Formula & Symmetry & Theory & Remark & Result & measured \\
\hline
ordered Ba$_{0.5}$Sr$_{0.5}$Tl$_{3}$ & P$\bar{6}$m2 & r2SCAN, for the best-conducting or the mean polarisation & - & lowest plasmon energy for the electric field along the most conductive direction or averaged over directions 9.56 eV & - \\
Ba$_{3}$Al$_{2}$Si$_{2}$ & Immm & r2SCAN & - & r2SCAN resistivity of a square wire of width 8 nm at room temperature 53.2 micro-ohm cm & - \\
Mg$_{2}$Rh & I4/mmm & r2SCAN+rVV10, from the Fermi surface & - & mean intraband plasma frequency 5.59 eV & - \\
Sb$_{2}$SiO$_{5}$ & P2$_{1}$/c & PBEsol & - & atomic volume 16.0 Å³/atom & - \\
LuRh$_{3}$C & Pm$\bar{3}$m & r2SCAN, for the best-conducting or the mean polarisation & - & lowest plasmon energy for the electric field along the most conductive direction or averaged over directions 8.02 eV & - \\
beta-ZrI$_{2}$ & - & r2SCAN & - & m$_{e}$* 1.02 m_e & - \\
KAgO & I4/mmm & r2SCAN & without LO-TO splitting & ω$_{max}$(Γ) 502 cm^-1 & - \\
KMgBO$_{3}$ & P2$_{1}$3 & r2SCAN & - & mass per unit volume 2.57 g cm⁻³; E$_{compound}$ − E$_{competing}$ phases 1 meV atom⁻¹; cohesive energy 5.51 eV per atom & density = 2.543 g/cm³ (powder, X-ray density, X-ray diffraction) \\
Ba$_{3}$Pt$_{2}$Bi$_{2}$I & R$\bar{3}$m & r2SCAN+rVV10 & - & intermediate plasma frequency ω$_{p}$ normalized to the smallest ω$_{p}$ 10.2 & - \\
NaBe$_{4}$P$_{3}$ & R$\bar{3}$m & r2SCAN, of the electrons alone, at long wavelengths & - & n$_{max}$ − n$_{min}$ 0.285; index of refraction (n) 2.760 & - \\
Sc3Sb & Pm-3m & PBEsol & - & net magnetic moment μ 0.42 μ_B/atom & - \\
La$_{2}$ThBe$_{3}$Si$_{3}$ & P6$_{3}$/mcm & r2SCAN+rVV10 & - & mass per unit volume 5.77 g cm⁻³; E$_{compound}$ − E$_{competing}$ phases 8 meV atom⁻¹; cohesive energy 5.18 eV per atom; Fermi-level density of states 0.51 per eV per atom & - \\
Hg$_{6}$TlIn$_{4}$ & P4/mmm & r2SCAN & - & mass per unit volume 10.39 g cm⁻³; E$_{compound}$ − E$_{competing}$ phases 56 meV atom⁻¹; cohesive energy 1.28 eV per atom; Fermi-level density of states 0.48 per eV per atom & - \\
Sr$_{2}$SiS$_{4}$ & P2$_{1}$ & r2SCAN & - & net magnetic moment μ 0.00 μ_B/atom & - \\
LaPdH$_{3}$ & Pm$\bar{3}$m & r2SCAN & - & mass per unit volume 7.25 g cm⁻³; E$_{compound}$ − E$_{competing}$ phases 65 meV atom⁻¹; Fermi-level density of states 0.27 per eV per atom & - \\
Na7S2Cl3 & P3m1 & r2SCAN+rVV10 & - & minimum optical phonon frequency at q = 0 43 cm^-1; maximum zone-center phonon frequency with LO-TO splitting 294 cm^-1; average polar-mode frequency ⟨ω⟩ 130 cm^-1 & - \\